Computed values

Within AM05, HfTaSe4 (P2/m, monoclinic) is found to have a theoretical bandgap of 0.0 eV.

SnHfZn2N4 (Pc, monoclinic) (at a pressure of 8 GPa) was studied in PBE, where its electron band mass equals 0.22 mₑ.

In7P5As2 (Imm2, orthorhombic) (Imm2 configuration, 29% heteroatomic pairs) was studied in PBEsol, where its cell parameter a equals 4.202 Å, its b-axis length equals 29.41 Å, its c lattice constant equals 5.930 Å, its crystal density equals 5.023 g/cm³ and its mean NN distance equals 2.557 Å.

PtZrS4 (P2/m, monoclinic) was studied in PBE0@PBE, where its theoretical bandgap equals 1.8 eV.